First-principles data

Compound; Space group; Case; Functional; Remark; Heat of formation [eV per atom]
Bi2Sb2P3Cl3; #8; -; r2SCAN; doubtful: it includes the strain energy of another functional's geometry; -0.08
Li2CsSb; #225; -; SCAN; -; -0.40
Cr3NbO7; P-1; -; PBE+U; -; -2.33
Sn3GePb3; #8; -; PET-OMAD-S (machine-learned potential); -; 0.16
Sc2GeSb2Se7; #164; -; rev-vdW-DF2; -; -0.84
MnNbGe; #189; -; LAK; doubtful: it includes the strain energy of another functional's geometry; -0.22
TiSi3O8; Cmmm; -; PBEsol; -; -2.82
InAl2BAs4; P3m1; -; PBE; -; -0.09
MnCa2Ge2O8; #100; -; PBE+U; -; -2.35
A15 V3Pt; Pm-3n; -; r2SCAN; doubtful: it includes the strain energy of another functional's geometry; -0.45
HfSe2; -; free-standing 2D crystal; LDA; -; -1.28
Zn2SnGeN4; Pc; -; LDA; doubtful: it includes the strain energy of another functional's geometry; -0.49